First-principles data

[r2SCAN] GaAs (gallium monoarsenide) in F-43m, Si substituting for Ga at the As core of a 30° Shockley partial, Burgers vector 1/6⟨112⟩, line along ⟨110⟩, glide plane (111), core structure: glide set, with its core atoms paired along the line, one defect per 16.0 Å of line (remark: this method missed its lab check in Si; includes the potential of a charged line, which depends on the cell): Eb to the dislocation (q = +1, Eb > 0 attractive) = 0.07 eV
[r2SCAN] amorphous In-Ga-Zn oxide (In:Ga:Zn = 3:1:2), O atom (bonded to 3 In and 1 Ga; 2.97 Å from the defect) at an O vacancy holding one H (charge -1; as H on metal; the missing O was bonded to 3 In; nearest metals In at 1.5 Å, In at 2.2 Å, Ga at 2.5 Å, In at 2.7 Å and In at 3.5 Å) (remark: not checked against measurements; a learned potential made the glass; it may ionize in a larger cell; metals trap two of the electrons, and in HSE06 such forms are almost never as stable as charge +1; includes a lasting rearrangement of the glass; without the cell's charged background, about 0.2 eV higher per unit of positive charge; with the core hole its sign may differ): initial-state O 1s core-level binding energy shift relative to the O average in the defect-free film = 0.31 eV, initial-state chemical shift of the O 1s XPS binding energy from the same atom's defect-free value = -0.14 eV
[ωB97X-D3(BJ)] gaseous Zr(NH2)2(NMe2), name: diamido(dimethylamido)zirconium: length of the shortest bond between central Zr and ligand N = 2.027 Å, longest centre–ligand distance r_max(Zr–N) = 2.050 Å, θ_N-Zr-N = 120 °
[B3LYP-D4/C-PCM] first transition state in the aqueous cleavage of the Si-C bond of Si(OH)3-CH2SiH3 (a cluster model of SiC or SiCO) by HF2⁻, 1 further explicit water, etchant at 1 mol/L, associative path; at this point: Si-F forms: d(Si–C) for the bond to the leaving group = 1.865 Å, magnitude of the imaginary wavenumber = 141 cm⁻¹, d(Si–F) of the forming bond = 2.144 Å, angle between the forming bond and the leaving-group bond = 85 °
[RPBE//r2SCAN+rVV10] initially bare Ir(111), after adsorbing 15.7 F per nm², removal of one surface atom as IrF4(g), 0.76 nm² cell (remark: not checked against measurements; an upper bound): removal energy at the easiest site found, with any ligands taken from the surface = 1.60 eV
[LAK] stack of orthorhombic Hf0.5Zr0.5O2 between W(001) electrodes with 6.0 more O per nm², interface 1 (remark: one small model of the interface; the same calculation in HSE06 failed its lab check on electron barriers): valence band offset between the electrode Fermi level and the oxide VBM = 3.31 eV
[r2SCAN-D4//ωB97X-D3(BJ)] gas-phase dissociation InMe(iBu) → In(iBu) + CH3 (remark: not checked against measurements): bond dissociation energy D_0 = 1.12 eV
[scalar-relativistic r2SCAN] an isolated pair of neutral Mo and Xe atoms, lowest electronic state found: energy gap between the two lowest electronic configurations found at 2.2 Å = 0.12 eV, energy gap between the two lowest electronic configurations found at 2.4 Å = 0.65 eV
[HSE06] interstitial-type H defect near the boundary of non-crystalline HfO2 on non-crystalline InGa3Zn2O8, 1.1 Å into the amorphous InGa3Zn2O8 from interface 1, bonded to 1 O at charge +1, bonded to 2 Zn at charge -1, Fermi level at the VBM of amorphous InGa3Zn2O8, against H2 molecules (remark: one site in one model; not checked against measurements): E_form(q = +1) = -3.60 eV, E_form(q = -1) = 4.14 eV
[PBEsol on r2SCAN geometries] MgO (magnesium monoxide) in Fm-3m, O primary knock-on atom (PKA), bonded to 6 Mg, 184-atom cell at 0 K, kicked along [-0.24 -0.73 1], 37° from pointing at a bonded neighbour, on a line that passes 0.7 Å from the O atom 2.9 Å ahead, one trajectory after a recoil of 24.8 eV (remark: not checked against measurements): maximum potential energy along the trajectory relative to the perfect crystal = 18.16 eV
[r2SCAN] Mn_i in amorphous SiO2, charge +1, mean over cells (remark: this method missed its lab check; a learned potential made the glass): energy barrier to migrate 10 Å from the most stable site = 0.65 eV
[B3LYP-D4/C-PCM] second transition state in the aqueous cleavage of the Si-N bond of Si(NHSiH3)2F-NHSiH3 (a cluster model of silicon nitride) by acid hydrolysis with H3O⁺, 3 further explicit waters, etchant at 1 mol/L, associative path; at this point: H transfer: d(Si–N) for the bond to the leaving group = 1.715 Å, magnitude of the imaginary wavenumber = 469 cm⁻¹
[LAK with a full core hole on r2SCAN geometries] reduced-density amorphous InGaZnO4 (ρ = 5.53 g cm⁻³), O atom (neighbours Ga at 1.87 Å (which has 4 O), In at 2.15 Å (5 O), In at 2.19 Å (5 O); 2.86 Å from the defect) at an O vacancy (charge 0; the missing O was bonded to 3 In; nearest metals In at 1.8 Å, In at 2.3 Å, In at 2.3 Å, Ga at 3.6 Å and Zn at 3.6 Å), 1 eV broadening, energy scale calibrated to ZnO's measured peak (remark: not checked against measurements; a learned potential made the glass): σ_peak (O K-edge absorption, 1st of 3 peaks) = 0.90 Mb, O K-edge absorption cross section at the 2nd of 3 peaks = 0.70 Mb, O K-edge XANES intensity at the top of peak 3 of 3 (as a cross section) = 0.65 Mb
[ωB97M-V//ωB97X-D3(BJ)] gaseous TiMe3⁻, anion of: trimethyltitanium (remark: a ground state's spin is unsure): spin multiplicity of the lowest electronic state = 3
[harmonic transition-state theory on rev-vdW-DF2] surface reaction SiH2OC(CH3)(CHC(CH3)(O))_ads → acac_ads + SiH2_ads on Ru(0001), acac: acetylacetonate (remark: this method missed its lab check on barriers): log10 of the forward rate constant in s⁻¹ at 200 °C = 8.0, log10 of the forward rate constant in s⁻¹ at 300 °C = 9.0, log10 of the forward rate constant in s⁻¹ at 400 °C = 9.8, common logarithm of the rate constant of the back reaction in s⁻¹ per site, at 300 °C and unit coverages = 8.5
[LAK on r2SCAN geometries] amorphous In-Zn mixed oxide with a molar In-to-Zn ratio of 5:1, O atom (bonded to 4 In at 2.11 to 2.34 Å), defect-free, quenched sample 1 (remark: such values missed their lab check; a learned potential made the glass): ¹⁷O QCC (C_Q) = 2.51 MHz
[r2SCAN+rVV10] Ge(001) surface with a 2×1 surface unit cell and H termination, neutral C atom on Ge's site, 1.28 nm² cell: avg. C-host bond length (top atomic layer) = 2.05 Å, d_mean of the C–host bonds, C in the 2nd atomic layer = 2.06 Å, mean length of the C atom's bonds to the host (in the third atomic layer (between the dimer rows)) = 2.12 Å, mean length of the C atom's bonds to the host (in the third atomic layer (under a dimer row)) = 2.06 Å, mean length of the C atom's bonds to the host (in the fourth atomic layer (between the dimer rows)) = 2.12 Å, mean length of the C atom's bonds to the host (in the fourth atomic layer (under a dimer row)) = 2.08 Å
[harmonic transition-state theory on optB88-vdW//rev-vdW-DF2] the reaction Al(CH3)2Cl* → Al(CH3)2* + Cl* on Al-terminated θ-CuAl2(001) precovered with 2.2 acac per nm², 1.83 nm² cell, acac: acetylacetonate (remark: the same calculation in rev-vdW-DF2 missed its lab check on clean surfaces' barriers; the layer has a lower arrangement that the search missed; the saddle has no imaginary mode on a rigid slab; the surface itself rearranges; any barrier to entering the layer is left out; may be too fast, as any rise to the separated fragments isn't counted): log10 of the reactive sticking probability at 300 °C, assuming no blocking by the layer = 0.0
[r2SCAN-D4//PBE0-D3(BJ)] gas-phase reaction SiF3I → SiF3 + I: bond dissociation enthalpy, ΔH_298 = 316.5 kJ mol⁻¹
[r2SCAN+rVV10] bare W(110) slab, reaction Hf(OtBu)4 → Hf(OtBu)3* + OtBu* (Hf(OtBu)4 = tetrakis(tert-butoxo)hafnium), 1.48 nm² cell (remark: crowded by its periodic images): QTAIM charge of the reacting W atom at the transition state = 0.40 e, QTAIM charge of the reacting Hf atom at the transition state = 2.08 e, QTAIM charge of the reacting O atom at the transition state = -1.17 e
[RPBE//rev-vdW-DF2] SiN(CH3)2 on the (110) surface of molybdenum (remark: the same calculation in rev-vdW-DF2 missed its lab check): formation energy relative to CH4(g), NH3(g), SiH4(g) and H2(g) = 0.72 eV
[rev-vdW-DF2] CH2CHO adsorbed on Cu(111): d(C_ads–Cu_surf), shortest = 2.21 Å, d(O_ads–Cu_surf), shortest = 2.10 Å, longest carbon-hydrogen bond length in the adsorbate = 1.10 Å, d(C–C) in the adsorbate = 1.39 Å, intramolecular C–O bond length of the adsorbed species = 1.32 Å
[r2SCAN] a-In–Ga–Zn–O with cation ratio In:Ga:Zn = 5:1:6, In atom (with a share of the trapped electrons; neighbours O at 2.16, 2.23 and 2.25 Å; nearest metal Zn at 2.83 Å; 2.78 Å from the defect) at interstitial H (charge -1; as a hydroxyl; nearest metals Zn at 2.4 Å, Ga at 2.5 Å, Zn at 2.6 Å, In at 2.8 Å and In at 3.0 Å) (remark: not checked against measurements; a learned potential made the glass; it may ionize in a larger cell; metals trap two of the electrons, and in HSE06 such forms are almost never as stable as charge +1; without the cell's charged background, about 0.2 eV higher per unit of positive charge; with the core hole its sign may differ): initial-state In 1s core-level binding energy shift relative to the In average in the defect-free film = 0.21 eV, initial-state chemical shift of the In 1s XPS binding energy from the same atom's defect-free value = -0.38 eV
[PBEsol] rutile TiO2 with 2 In for Ti and 2 Cl for O in 8 formula units, lowest arrangement found, stress-free, space group Imma, the ideal rutile cell's axes a ≤ b (remark: not checked against measurements): a-axis length = 4.844 Å, b-axis lattice constant = 4.844 Å, cell parameter along the c axis = 3.102 Å, V/Z = 36.13 Å³, max(abs(α − 90°), abs(β − 90°), abs(γ − 90°)) = 6.8 °